Calculated properties

MgPbSnS3 (No. 156), (11-20) slab, d_slab = 5.9 Å by SCAN+rVV10 -> ionization potential 4.51 eV
Sc3TiIr4 (No. 123), v_Ti (q = 0) center, supercell of 32 atoms by r2SCAN -> density of states within about 0.4 eV of the Fermi level 0.324 states/eV per atom
Pd5Se8 (No. 119), v_Pd (q = 0) center (6-fold site), supercell of 26 atoms by N12 -> density of states within about 0.4 eV of the Fermi level 0.527 states/eV per atom
Co2PdNi (I-4m2), (100) surface, 5.4 Å film by HSE06 -> calculated band gap 0.00 eV
Ca2NbPt3Ge4 (No. 115), H_i (q = 0) center, supercell of 30 atoms by optB88-vdW -> density of states within about 0.4 eV of the Fermi level 0.469 states/eV per atom
RuTlOCl4, v_Cl (q = 0) center in a sheet, supercell of 28 atoms by r2SCAN -> density of states within about 0.4 eV of the Fermi level 0.454 states/eV per atom
Nb2WSi2 (No. 127), (1 0 1) slab, d_slab = 9.3 Å by BEEF-vdW (remark: doubtful: it includes the strain energy of another functional's geometry) -> surface energy 2.55 J/m²
In2Al2N3P (No. 6), v_P (q = 0) center (next to 2 Al and 2 In), 32-atom supercell, elemental reference states by r2SCAN -> formation energy 1.02 eV
NiAlGe (No. 216) by PBEsol -> density of states within about 0.4 eV of the Fermi level 0.337 states/eV per atom
ZrFe2Al (No. 71) by r2SCAN (remark: doubtful) -> shear modulus (Hill average) 35.53 GPa, Young's modulus (Hill average) 96.54 GPa, Poisson's ratio (Hill average) 0.359, longitudinal speed of sound in a polycrystal 5.038 km/s, transverse speed of sound in a polycrystal 2.365 km/s, elastic Debye temperature 321.2 K
MoReS2Te2 (No. 156) by r2SCAN -> density of states within about 0.4 eV of the Fermi level 0.468 states/eV per atom
SnS2 (No. 227), Fe_Sn center, with 6.25% iron by HSE06 (remark: doubtful) -> calculated widest gap near the Fermi level 1.834 eV [experiment: undoped SnS2 (CdI2 type, berndtite, P-3m1): band gap = 2.2 eV]
BiGaSe3 (No. 2), F_i (q = 0) center, supercell of 30 atoms by LDA -> calculated widest gap near the Fermi level 0.503 eV, calculated gap between filled and empty levels 0.000 eV
Rh3Ni (No. 69) by PET-OMat-S (machine-learned potential) -> volume 13.3 Å³ per atom
La3Cu (No. 62), Sr_La center (15-fold site), 1 in every 24 substituted by r2SCAN+SOC (remark: doubtful: it includes the strain energy of another functional's geometry) -> substitution energy 0.37 eV
SrRuIrGa2 (No. 119), (1 0 0) slab, d_slab = 8.5 Å by HSE03 -> density of states within about 0.2 eV of the Fermi level 0.450 states/eV per atom